Calculated properties

compound; case; functional; remark; Gibbs energy change under standard-state conditions at 25 °C [kJ/mol]
the aqueous conversion of [Ti(C2H7O7P2)(OH)(H2O)3]²⁺ (octahedral, singlet, ligand bound by 2 phosphoryl O, protonated at alcohol O and phosphoryl O ×3) to [Ti(C2H8O7P2)(OH)2(H2O)3]²⁺ (octahedral, singlet, ligand bound by 1 phosphoryl O, protonated at alcohol O and phosphoryl O ×4); "balanced by liquid water; ligand, in any protonation state: 1-hydroxyethane-1,1-diphosphonate"; r²SCAN-D4/SMD//B3LYP-D4 with no outer waters; not checked against measurements; 20.4
aqueous conversion of [Fe(CN)3(H2O)3]⁻ (octahedral, quintet, ligand bound by 3 C) to [Fe(CN)3(H2O)2]⁻ (trigonal bipyramidal, quintet, ligand bound by 3 C); "balanced by liquid water; ligand, in any protonation state: cyanide"; PBE0-D3(BJ)/SMD//B3LYP-D4 with no outer waters; "not checked against measurements; a species may have a lower form"; -14.1
aqueous conversion of [WO3(H3SiO4)]⁻ (tetrahedral, singlet, ligand bound by 1 O, protonated at O ×3) to [WO2(H3SiO4)(OH)2]⁻ (square pyramidal, singlet, ligand bound by 1 O, protonated at O ×3); "balanced by liquid water; ligand, in any protonation state: silicate"; PBE0-D3(BJ)/SMD//B3LYP-D4 with no outer waters; not checked against measurements; 14.3
aqueous conversion of [Sr(C6H5O7)(H2O)5]⁻ (square antiprismatic, singlet, ligand bound by 1 alcohol OH and 2 carboxyl O, protonated at coordinated alcohol O) to [Sr(C6H5O7)(H2O)6]⁻ (dodecahedral, singlet, ligand bound by 2 carboxyl O, protonated at alcohol O); "balanced by liquid water; ligand, in any protonation state: citrate"; ωB97M-V/SMD//B3LYP-D4 with 12 explicit outer waters and a learned potential's vibrations; "not checked against measurements; unsure by about 10 kJ/mol"; 21.0
aqueous conversion of [Pt(C2H7NO)(H2O)2]²⁺ (square planar, singlet, ligand bound by 1 alcohol OH and 1 amine N, protonated at coordinated alcohol O) to [Pt(C2H7NO)(H2O)3]²⁺ (square planar, singlet, ligand bound by 1 amine N, protonated at alcohol O); "balanced by liquid water; ligand, in any protonation state: ethanolamine"; PBE0-D3(BJ)/SMD//B3LYP-D4 with no outer waters; not checked against measurements; 5.2
aqueous conversion of [Co(C6H4O2)(OH)(H2O)]⁻ (tetrahedral, quartet, ligand bound by 2 phenolic O) to [Co(C6H4O2)(OH)(H2O)2]⁻ (square pyramidal, quartet, ligand bound by 2 phenolic O); "balanced by liquid water; ligand, in any protonation state: catecholate"; ωB97M-V/SMD//B3LYP-D4 with 12 explicit outer waters and a learned potential's vibrations; "not checked against measurements; unsure by about 10 kJ/mol"; 3.0
aqueous-phase transformation of the distorted octahedral complex [RuOF3(OH)(H2O)] into the trigonal bipyramidal complex [RuOF3(OH)] (both singlets); balanced by liquid water; PBE0-D3(BJ)/SMD//B3LYP-D4 with no outer waters; not checked against measurements; -10.1
aqueous conversion of [Mn(C2H3N3)(H2O)5]²⁺ (octahedral, sextet, ligand bound by 1 ring N, protonated at ring N) to [Mn(C2H3N3)(H2O)6]²⁺ (pentagonal bipyramidal, sextet, ligand bound by 1 ring N, protonated at ring N); "balanced by liquid water; ligand, in any protonation state: 1,2,4-triazole"; LC-ωPBE-D3(BJ)/SMD//B3LYP-D4 with no outer waters; not checked against measurements; 28.9